DFT results

evGW0@r²SCAN run on Cs2HfBr5I in I4mm, #107 finished: calculated bandgap energy = 5.4 eV
r2SCAN meta-GGA run on SrNi2F6 in P-31m, #162 finished: E_f = -2.9 eV/atom
TM run on La2ScRh4Si3 in C222, #21, silver-for-rhodium substitution (site 2 of 3), 1 out of 12 finished: electronic density of states near the Fermi level (within about 0.4 eV) = 0.630 states/eV per atom
HISS run on TiVO4(100) in I41md, #109, 9.7 Å thick (remark: doubtful) finished: calculated bandgap energy = 1.2 eV
SevenNet-0 (machine-learned potential) run on vanadium(IV) oxide (VO2) in Cmcm, #63, (010) face, 10.4 Å thick finished: E_surf = 1.9 J/m²
GGA-PBEsol run on RbPtO6I in P312, #149, neutral oxygen self-interstitial, 27 atoms per supercell finished: calculated widest DOS gap near the Fermi level EF = 1.461 eV, calculated highest occupied to lowest unoccupied eigenvalue gap = 1.461 eV
HSE06 hybrid DFT run on Fr4AuBr3 in Cmmm, Zn substituting for Au, 1 in 4 finished: substitution energy = 1.7 eV
GGA-PBEsol run on Y4Ir2Pd(10-11) in R-3m, #166, 12.3 Å thick finished: work function = 2.9 eV
GGA-PBEsol run on U2SbAsSe2 in P21/m, (010) surface, 4.0 Å film finished: E_surf = 0.9 J/m²
GGA-PBEsol run on Pb2SnSSe2 in P-3m1 finished: VRH shear modulus G = 31.58 GPa, Young's modulus E in the Hill approximation = 79.74 GPa, elastic stiffness c11 = 96.07 GPa, elastic stiffness c12 = 28.38 GPa, elastic stiffness c13 = 43.48 GPa, elastic stiffness c33 = 80.78 GPa
HSE06 hybrid DFT run on LiBaAlF6 in P312, (11-20) surface, 5.1 Å film finished: calculated bandgap energy = 8.2 eV
N12 run on TaRh8(110) in I4/mmm, #139, 11.4 Å thick finished: calculated bandgap energy = 0.0 eV
HSE06 hybrid DFT run on ordered Sn0.75Ge0.25O2 in C222, #21, antimony-for-tin substitution (site 2 of 2), 1 out of 9 finished: calculated widest DOS gap near the Fermi level EF = 2.734 eV, calculated highest occupied to lowest unoccupied eigenvalue gap = 0.000 eV
HSE06+D3(BJ) run on Te3Se4 in C2/m, #12, neutral tellurium-site vacancy (site 2 of 2), 35 atoms per supercell finished: calculated widest DOS gap near the Fermi level EF = 0.306 eV
PET-MAD-S 1.6 (machine-learned potential) run on Pt5Al in Cmmm finished: VRH shear modulus G = 71.48 GPa, Young's modulus E in the Hill approximation = 193.0 GPa, isotropic Poisson ratio (VRH) = 0.350, isotropic aggregate VP = 4.088 km/s, polycrystalline shear wave velocity = 1.965 km/s, elastic Debye temperature θD = 266.8 K
BEEF-vdW run on Ti5In(10-10) in P-62m, #189, 17.5 Å thick finished: electronic density of states near the Fermi level (within about 0.2 eV) = 1.326 states/eV per atom
HISS run on Ge4SiC in I-4m2, #119 finished: electronic density of states near the Fermi level (within about 0.4 eV) = 0.009 states/eV per atom
optB88-vdW run on Hf2PtGa2 in C2/m, #12, zirconium-for-hafnium substitution (10-fold site), 1 out of 12 (remark: doubtful: it includes the strain energy of another functional's geometry) finished: substitution energy = 0.0 eV
GGA-PBEsol run on Hf2GeN(11-20) in P63/mmc, #194, 6.4 Å thick finished: E_surf = 1.9 J/m²
r2SCAN meta-GGA run on Mn6CoPt in P4/mmm, #123, iron-for-cobalt substitution, 1 out of 4 finished: electronic density of states near the Fermi level (within about 0.4 eV) = 0.624 states/eV per atom, spin polarisation near the Fermi level = -49.45 %, total magnetization of the cell = 103.7 Bohr magnetons, maximum local spin moment = 4.030 Bohr magnetons
r²SCAN+D3(BJ) run on paraguanajuatite (dibismuth triselenide), carbon-for-selenium substitution (3-fold site), x_C = 4.76% (remark: doubtful: the moment doesn't fit the electron count, so bands are partly filled on this k-mesh) finished: total magnetization of the cell = 1.781 Bohr magnetons, maximum local spin moment = 0.764 Bohr magnetons
r²SCAN+rVV10 run on TaNb2C3 in C2/m, O substituting for C (site 1 of 2), 1 in 18 finished: electronic density of states near the Fermi level (within about 0.4 eV) = 0.325 states/eV per atom
PET-OMat-S (machine-learned potential) run on Ti2Nb2CN3 in C2/m, (010) surface, 7.6 Å film finished: E_surf = 2.5 J/m²
PET-OMat-S (machine-learned potential) run on Na2InGaSe4 in I-4, #82 finished: cell volume per atom = 30 Å³ per atom
HSE12s run on Ba2CuGa3Ge4 in P-4m2, neutral H interstitial, 30-atom cell finished: electronic density of states near the Fermi level (within about 0.4 eV) = 0.242 states/eV per atom
r2SCAN meta-GGA run on CdTe in Pbca, (010) surface, 18.4 Å film finished: E_surf = 0.2 J/m²
r2SCAN meta-GGA run on Cr7Ge in P4/mmm, middle pair (remark: doubtful) finished: electronic density of states near the Fermi level (within about 0.4 eV) = 0.577 states/eV per atom, spin polarisation near the Fermi level = -48.40 %, total magnetization of the cell = 4.071 Bohr magnetons, maximum local spin moment = 2.875 Bohr magnetons
GGA-PBEsol run on Y3ScSb3Te in Amm2, #38 finished: electronic density of states near the Fermi level (within about 0.4 eV) = 0.306 states/eV per atom, energy of mixing ΔE_mix (reference states: Sc4Sb3Te and Y4Sb3Te, both in space group Cmmm) = 12.06 meV per atom
TM run on Ag2PbSnCl6 in R3, #146, iodine-for-chlorine substitution (site 1 of 2), 1 out of 24 (remark: doubtful: it includes the strain energy of another functional's geometry) finished: substitution energy = 0.6 eV
r2SCAN meta-GGA run on GeSi5 in Pmn21, N substituting for Ge, 1 in 4 finished: unit-cell parameter a = 3.825 Å, cell parameter along the b axis = 11.42 Å, c = 5.324 Å, mean dopant–neighbour distance over the 4 closest atoms = 2.004 Å, relative change in volume per atom = -5.618 %
r2SCAN meta-GGA run on Ta2GaC in R3m, #160 finished: electronic density of states near the Fermi level (within about 0.4 eV) = 0.299 states/eV per atom
MGGAC run on PtZn3 in Pm-3m, #221, neutral oxygen at an interstitial site, 32 atoms per supercell (remark: doubtful) finished: electronic density of states near the Fermi level (within about 0.4 eV) = 0.235 states/eV per atom